Computed values

With PBEsol on r2SCAN geometries, we obtain for In_Ru substitutional defect in amorphous Ru80P20 (arithmetic mean over sites) (remark: not checked against measurements; a learned potential made the glass; some hops end in hardly any well; only 2 sites gave a value; sites were chosen for an easy hop of the host's atom) a ΔE‡ for the hop into a neighboring Ru vacancy of 0.54 eV.